Within r²SCAN, a regular O atom near the interface of SiO2 on Si0.5Ge0.5(001) strained to Si (0.1 Å into the Si0.5Ge0.5 from interface 2, total charge +1, reaction: H in a bond of the channel → H on the interface's O) (remark: one path at one site in one model; not checked against measurements) is found to have a ΔE = E_final − E_initial of 0.11 eV.
Within r²SCAN, V_N defect in the interface region of HfO2 on GaN(0001) (1.5 Å into the GaN from interface 1, the Ga face, (0001), of GaN against HfO2, total charge +2, reaction: H in the N vacancy → the vacancy + H on a nearby anion) (remark: one path at one site in one model; an end point may not be fully relaxed; the reactants have a lower arrangement; the products have a lower arrangement; not checked against measurements) is found to have a ΔE = E_final − E_initial of 1.16 eV.
a regular bond between Si and O near the interface of HfO2/SiO2 on Si0.75Ge0.25(001) under strain to Si (1.7 Å into the amorphous SiO2 from interface 1, the upper (001) face of Si0.75Ge0.25 against SiO2, total charge 0, reaction: among the atoms of Si-O + H2O, a step that breaks Hf-O and O-H and forms O-H and Si-O) was studied in r²SCAN (remark: one path at one site in one model; an end point may not be fully relaxed; not checked against measurements), where its ΔE = E_final − E_initial equals 2.39 eV.
Within r²SCAN, a regular Si-O bond near the interface of amorphous SiO2 on β-Ga2O3(-201) (1.7 Å into the amorphous SiO2 from interface 1, total charge 0, reaction: Si-O + H2 → Si-H + H-O) (remark: one path at one site in one model; the bonds that change differ from those named; an end point may not be fully relaxed; the reactants have a lower arrangement; not checked against measurements) is found to have a ΔE = E_final − E_initial of -0.39 eV.